PBEsol+DMFT gives LaCoPt2Al2 [Cccm] a largest local d moment surviving at long times in the paramagnet of 0.177 μB, a maximum short-time (τ = 0) d-shell moment of 1.421 μB and a quasiparticle mass renormalisation of 1.249. PBEsol+DMFT predicts that Mn2Co3Al [Cmmm] ((100)-plane biaxial strain: +0.75%) has a largest local d moment surviving at long times in the paramagnet of 3.259 μB and a maximum short-time (τ = 0) d-shell moment of 3.481 μB. PBEsol+DMFT predicts that MnZnTe2 [P-4m2] has a largest local d moment surviving at long times in the paramagnet of 4.720 μB and a maximum short-time (τ = 0) d-shell moment of 4.750 μB. PBEsol+DMFT gives VIr3 [Pm-3m] (at 6 GPa) a largest local d moment surviving at long times in the paramagnet of 0.141 μB, a maximum short-time (τ = 0) d-shell moment of 1.811 μB and a quasiparticle mass renormalisation of 1.091. PBEsol+DMFT predicts that TaTi2Ru3 [P4/mmm] has a largest local d moment surviving at long times in the paramagnet of 0.075 μB, a maximum short-time (τ = 0) d-shell moment of 1.562 μB and a quasiparticle mass renormalisation of 1.135. PBEsol+DMFT gives 3R-MoTe2 (pressure: 3 GPa) a largest local d moment surviving at long times in the paramagnet of 0.000 μB and a maximum short-time (τ = 0) d-shell moment of 1.779 μB. PBEsol+DMFT gives Ta4Nb3 [P6/mmm] a largest local d moment surviving at long times in the paramagnet of 0.094 μB, a maximum short-time (τ = 0) d-shell moment of 1.720 μB and a quasiparticle mass renormalisation of 1.029. PBEsol+DMFT predicts that CoAuAg2 [R3m] has a largest local d moment surviving at long times in the paramagnet of 1.712 μB and a maximum short-time (τ = 0) d-shell moment of 1.897 μB. PBEsol+DMFT gives Fe3N [P6322] a largest local d moment surviving at long times in the paramagnet of 1.532 μB, a maximum short-time (τ = 0) d-shell moment of 2.281 μB and a quasiparticle mass renormalisation of 3.513. PBEsol+DMFT predicts that PdPtGe [P4/nmm] has a largest local d moment surviving at long times in the paramagnet of 0.013 μB, a maximum short-time (τ = 0) d-shell moment of 0.707 μB and a quasiparticle mass renormalisation of 1.017. PBEsol+DMFT predicts that Ti2C [P-31m] has a largest local d moment surviving at long times in the paramagnet of 0.154 μB, a maximum short-time (τ = 0) d-shell moment of 1.578 μB and a quasiparticle mass renormalisation of 1.181. PBEsol+DMFT predicts that Cs2VF4 [I4/mmm] has a largest local d moment surviving at long times in the paramagnet of 2.972 μB and a maximum short-time (τ = 0) d-shell moment of 3.006 μB.